Calculated properties

Calculations on Mn2RhIr9 (P4/mmm) with DFT-r2SCAN yield a density of states at the Fermi level with spin-orbit coupling of 0.88 per eV per atom and a cohesive energy per atom with spin-orbit coupling (SOC) of 5.93 eV per atom.